Calculated properties

At the hybrid DFT (HSE06) level, Hf3ZrN4 (Pmm2, no. 25) (remark: doubtful: it includes the strain energy of another functional's geometry) shows a formation energy of -1.77 eV per atom.

At the MS2 level, Ca2PdPtGa4Sn2 (Amm2, no. 38) (remark: doubtful: it includes the strain energy of another functional's geometry) shows a formation energy of -0.61 eV per atom.

According to hybrid DFT (HSE06), Zr2VC3 (Immm, no. 71) (remark: doubtful: it includes the strain energy of another functional's geometry) has a formation energy of -0.70 eV per atom.

According to PET-OMAD-S (machine-learned potential), Sc2In2YN5 (R-3m, no. 166) has a formation energy of -1.12 eV per atom.

According to SG4, InGa2AlP3Sb (Cm, no. 8) has a formation energy of -0.20 eV per atom.

At the DFT (r2SCAN) level, Sr2RhGaN (P4/mmm, no. 123) shows a formation energy of -0.52 eV per atom.

At the PET-OMat-S (machine-learned potential) level, NiCu4Al5 (P4/mmm, no. 123) shows a formation energy of -0.28 eV per atom.

At the DFT (r2SCAN) level, RbNaCdSnS4 (I-4, no. 82) shows a formation energy of -1.02 eV per atom.